Simulation summary

K4SnS4 in No. 215, +0.75% (001) biaxial strain | PBE | ρ: 2.329 g/cc | mean NN distance: 2.797 angstrom | shortest center-to-vertex distance in the Sn coordination polyhedron: 2.435 angstrom | maximum first-shell Sn–neighbour separation r_max: 2.435 angstrom | strain perpendicular to the (001) plane: -0.485 %
La2PbSnSe6 in No. 87 | PBE | ρ: 5.986 g/cc | mean NN distance: 2.770 angstrom | lattice parameter a: 7.428 angstrom | cell length c: 10.84 angstrom | average distance from the Se site to the atoms in its nearest-neighbour shell: 2.668 angstrom